Calculated properties

Task: estimate the PBE result for TiTaSiGe (space group Pmm2).
Answer: DOS within ~0.4 eV of E_F 0.510 states/eV per atom, Hill shear modulus 64.72 GPa and isotropic Young's modulus in the Voigt–Reuss–Hill (VRH) scheme 169.9 GPa

Q: What does PBEsol give for a V_C⁰ center (site 4 of 5) in Sn₂Si₄C₅Ge (space group Cm, No. 8) (36-atom supercell)?
A: The DOS within ~0.4 eV of E_F is 0.043 states/eV per atom.

Task: estimate the r2SCAN result for a P_C center (site 2 of 2) in NbTaC (space group Cm, No. 8) (dopant: P, 16.7%).
Answer: DOS within ~0.4 eV of E_F 0.367 states/eV per atom

Q: What does RPBE give for ReW₃ (space group Pm3̄n, No. 223) (remark: doubtful)?
A: The DOS within ~0.4 eV of E_F is 0.723 states/eV per atom.

Q: What does r2SCAN give for ordered Ta₀.₂₅Nb₀.₇₅N (space group P6̄m2, No. 187)?
A: The DOS within ~0.4 eV of E_F is 0.083 states/eV per atom.

Q: What does r2SCAN+D3(BJ) give for a V_S⁰ center (next to 1 Mo and 2 Ta) in MoWTa₂S₈ (space group Pmm2, No. 25) (24-atom supercell)?
A: The DOS within ~0.4 eV of E_F is 0.327 states/eV per atom.

Task: estimate the PBEsol result for Ge substituting for Sb in GaAlPSb (space group R3m) (25% Ge).
Answer: DOS within ~0.4 eV of E_F 0.145 states/eV per atom

Task: estimate the RPBE result for AlIn3N2As2 (space group P3m1).
Answer: DOS within ~0.4 eV of E_F 0.212 states/eV per atom

Task: estimate the PBEsol result for V₂Nb₃TaC₆ (space group C2/m, No. 12).
Answer: DOS within ~0.4 eV of E_F 0.424 states/eV per atom, Hill shear modulus 212.1 GPa and isotropic Young's modulus in the Voigt–Reuss–Hill (VRH) scheme 520.6 GPa

Q: What does WC give for Ni2AgSn (space group R-3m) (under +1.6% of biaxial strain in the (111) plane)?
A: The DOS within ~0.4 eV of E_F is 0.621 states/eV per atom.

Task: estimate the GFN1-xTB (tight binding) result for a P_Si center (site 5 of 6) in NbSi₆C₇ (space group R3m, No. 160) (dopant: P, 4.17%).
Answer: DOS within ~0.4 eV of E_F 0.245 states/eV per atom

Q: What does TPSS give for P substituting for C (site 3 of 4) in Ta5NbC6 (space group P2/m) (16.7% P)?
A: The DOS within ~0.4 eV of E_F is 0.389 states/eV per atom.

Q: What does r2SCAN give for IrO₂ (iridium(IV) oxide) (space group Pa3̄, No. 205)?
A: The DOS within ~0.4 eV of E_F is 0.616 states/eV per atom.

Q: What does LDA give for CaFe₂As₂ (calcium iron arsenide) (space group Fmmm, No. 69) (remark: doubtful)?
A: The DOS within ~0.4 eV of E_F is 0.712 states/eV per atom.

Q: What does PBE+D3(BJ) give for a V_Se⁰ center in PtSSe (space group C2/m, No. 12) (36-atom supercell)?
A: The DOS within ~0.4 eV of E_F is 0.244 states/eV per atom.

Task: estimate the WC result for IrCoCuAl3 (space group P4mm).
Answer: DOS within ~0.4 eV of E_F 0.302 states/eV per atom, spin polarisation in the vicinity of the Fermi level 1.52 % and maximum spin magnetic moment on a single atom 0.370 Bohr magnetons